Calculated properties

At the HISS level, the (101) surface of Li2GeF6 (P42/mnm) (8.1 Å film) shows a calculated energy band gap of 10.15 eV.
According to rMS-RPBEl, monoclinic AgAsCu2S4 (No. 5) (remark: doubtful: the gap is so narrow that the bands may be crossed or inverted) has a calculated energy band gap of 0.11 eV.
According to DFT-HSE06, monoclinic CdMgTe2 (No. 12) has a calculated energy band gap of 0.00 eV.
According to DFT-r2SCAN, monoclinic Cd2IrSr2 (No. 12) has a calculated energy band gap of 0.00 eV.
At the DFT-HSE06 level, monoclinic CoMn2Mo2V (No. 12) shows a calculated energy band gap of 0.00 eV.
At the GW (G₀W₀@r²SCAN) level, rhombohedral AsBi3Ir4S4 (No. 146) shows a calculated energy band gap of 1.45 eV.
According to rev-vdW-DF2, a sheet of HfZrTi2Se8 (C2/m) (1 layer) has a calculated energy band gap of 0.00 eV.
According to DFT-PBEsol, monoclinic BiMnSe3 (No. 11) has a calculated energy band gap of 0.00 eV.
At the DFT-r2SCAN level, orthorhombic Cu6FeMnSc8 (No. 69) shows a calculated energy band gap of 0.00 eV.
At the DFT-HSE06 level, rhombohedral PbSe2Sn (No. 166) shows a calculated energy band gap of 0.19 eV.
At the PBE0 level, trigonal AsAuHLa (No. 156) shows a calculated energy band gap of 1.58 eV.
According to PBEsol0, orthorhombic BiLi6O8Ta (No. 42) has a calculated energy band gap of 4.59 eV.
At the HSE12s level, an orthorhombic IrSiTa(001) slab (No. 62) (film 14.5 angstroms in thickness) shows a calculated energy band gap of 0.00 eV.
According to DFT-HSE06, a film with its surfaces parallel to the (110) planes of CaPt2Y (thickness t ≈ 10 Å (ordered-cell indices), Ba substitution at the outermost Ca sites) has a calculated energy band gap of 0.00 eV.
At the DFT-PBEsol level, a monoclinic S3Ta2(110) slab (No. 11) (film 8.6 angstroms in thickness) (remark: doubtful: the gap is so narrow that the bands may be crossed or inverted) shows a calculated energy band gap of 0.10 eV.
According to DFT-HSE06, tetragonal Ba2Rh (No. 136) has a calculated energy band gap of 0.00 eV.